Computed values

Calculations on hafnium tantalum aluminum carbide (HfTaAlC) [P-6m2] with DFT (PBE) (remark: doubtful) yield a relative energy vs. the P-3m1 ordering with 0% heteroatomic pairs of -24.44 meV/atom.
With r2SCAN meta-GGA, we obtain for ScAl3O6 [R3] (+2.4% uniaxial strain along [0001]) a computed minimum direct energy gap of 5.915 eV.
Calculations on Sb2ScAlO6 [Pmm2] with rev-vdW-DF2 yield a CBM effective mass of 0.32 m_0.
With PBE+D3(BJ), we obtain for Al4PAs2Sb [Pm] (remark: doubtful: it includes the strain energy of another functional's geometry) a heat of formation of -0.33 eV per atom.
Calculations on tin germanide (SnGe) [I-4m2] with LAK yield a density of states within about 0.2 eV of the Fermi energy of 0.041 states/eV per atom.
With DFT (PBEsol), we obtain for silver zinc tin telluride (Ag<sub>2</sub>ZnSnTe<sub>4</sub>) [I-4] an a-axis length of 6.339 Å, a lattice constant c of 12.41 Å, a density ρ of 6.062 g/cc and a mean nearest-neighbour (NN) spacing of 2.680 Å.
Calculations on the Fe-Co-Pd-Ni compound Fe<sub>2</sub>CoPd<sub>3</sub>Ni<sub>2</sub> [Pmmm] with MACE-MPA-0 (machine-learned potential) yield a compression modulus of 176 GPa.
Calculations on rocksalt ZnO with HSE06@PBE yield a computed band-gap energy of 2.65 eV. In the lab, ZnO (hexagonal) shows a band gap of 3.3 eV (298 K, direct, approximate).